DFT results

DFT (PBE) run on ordered Hf0.5Ti0.5O2 [No. 119] finished: lowest optical phonon at the zone centre (negative if imaginary) = -140.1 cm⁻¹, mean electronic relative permittivity = 5.387, long-wavelength refractive index (mean over directions) = 2.321, birefringence (extraordinary less ordinary index) = -0.146; vs experiment: Hf0.5Ti0.5O2 (orthorhombic, Pbcn): refractive index = 2.2 (film, at 550 nm, annealed, XPS Hf:Ti 0.38:0.62)
SevenNet-0 (machine-learned potential) run on cubic titanium disulfide finished: lowest optical phonon at the zone centre (negative if imaginary) = 70.40 cm⁻¹
GFN1-xTB (tight binding) run on Al7P6As [No. 160] finished: bulk modulus = 69 GPa
DFT (PBEsol) run on ordered In0.5Al0.5N [No. 156], uniaxial [0001] strain of +3% finished: volume = 13.1 Å³/atom
SCAN run on cubic SRO (remark: not the ground state) finished: net magnetic moment = 0.41 μB/atom; vs experiment: SrRuO3 (orthorhombic): saturation moment per atom = 0.28 μB (low temperature)
GLLB-SC run on CaPbHfTiO6 [Pm], at 6 GPa (remark: doubtful) finished: mean electron effective mass = 1.19 m_e
GFN1-xTB (tight binding) run on ordered Hf0.25Ti0.75O2 [No. 21], +1.5% isotropic strain within the (010) plane finished: energy relative to the unstrained cell = 2.842 meV/atom, mean in-plane stress, positive in tension = 2.862 GPa
PET-OMAD-S+D3(BJ) (machine-learned potential) run on ZrSnS4 [No. 10] (remark: without LO-TO splitting) finished: highest zone-center phonon frequency = 338 cm-1
DFT (PBEsol) run on Li2TaNbO6 [C2], +1% biaxial strain in the (100) plane finished: energy relative to the unstrained cell = 0.639 meV/atom, mean in-plane stress, positive in tension = 1.325 GPa
PBE+D3(BJ) run on ordered MoS0.5Se0.75Te0.75 [No. 6], uniaxial [100] strain of +0.75% finished: volume = 21.0 Å³/atom
DFT (r2SCAN) run on GeTi3O8 [No. 12] finished: volume = 10.1 Å³/atom
DFT (PBE) run on AuCuSn2 [No. 164], uniaxial [1-100] strain of -0.75% (remark: doubtful: the k-mesh, or the interpolation on it, may be too coarse) finished: density of states within about 0.2 eV of the Fermi level = 0.341 states/eV per atom, mean Fermi velocity = 11.04 10⁵ m/s
DFT (PBE) run on aluminum hydride (AlH3) [No. 167], -1.6% isotropic strain within the (0001) plane (remark: without LO-TO splitting) finished: highest zone-center phonon frequency = 1976 cm-1
PW91 run on Bi2InSbTe6, sheet, +1.5% biaxial strain in its plane (remark: doubtful) finished: ionization energy = 5.39 eV
DFT (PBE) run on CoCuInAl [No. 99] finished: formation energy = -0.14 eV/atom
SevenNet-0 (machine-learned potential) run on CsRbTiCl6 [No. 216] finished: volume = 31.5 Å³/atom